{"formula": "KOH·4H2O", "sg": "Amm2, orthorhombic", "xc": "r2SCAN+rVV10", "net magnetic moment μ [μ_B/atom]": 0.00}
{"formula": "CsLiMn2As2", "sg": "P4/nmm", "xc": "r2SCAN+rVV10", "heat of formation [eV atom⁻¹]": -0.68}
{"formula": "Li2CdO2", "sg": "P-3m1", "xc": "r2SCAN+rVV10", "cell volume per atom [A^3/atom]": 10.0}
{"formula": "NiZrSe2", "sg": "P3m1, trigonal", "xc": "r²SCAN", "cell volume per atom [A^3/atom]": 19.5}
{"formula": "gamma-AgI", "xc": "GGA-PBE", "net magnetic moment μ [μ_B/atom]": 0.00}
{"formula": "NbPtIn", "sg": "F-43m, cubic", "xc": "r²SCAN", "heat of formation [eV atom⁻¹]": -0.56}
{"formula": "LiMnBr3", "sg": "P6322, hexagonal", "xc": "r2SCAN+U+rVV10", "cell volume per atom [A^3/atom]": 23.5}
{"formula": "FeVF6", "sg": "R-3, rhombohedral", "xc": "r²SCAN", "heat of formation [eV atom⁻¹]": -2.93}
{"formula": "ZnNiO2", "sg": "R-3m, rhombohedral", "xc": "r2SCAN+U", "cell volume per atom [A^3/atom]": 9.4}
{"formula": "SrLaTiO4", "sg": "Cmcm, orthorhombic", "xc": "r²SCAN", "maximum local magnetic moment [μB]": 0.52, "μ0M [T]": 0.00, "Fermi-level spin polarization magnitude [%]": 0.0, "energy gain of the FM state over the most stable alternative spin configuration [meV per magnetic atom]": -6}
{"formula": "cubic Cs2CuSbCl6", "xc": "r²SCAN", "net magnetic moment μ [μ_B/atom]": 0.00}
{"formula": "NiReO4", "sg": "P21/c", "xc": "r²SCAN", "heat of formation [eV atom⁻¹]": -1.51}